First-principles data

Compound; Symmetry; Case; Functional; Volume per atom [A^3/atom]
MoSeTe; P-6m2; +1.5% equibiaxial strain in (0001); PBE+D3(BJ); 22
Co2Os4Mo9; Cmm2; -; PBE; 15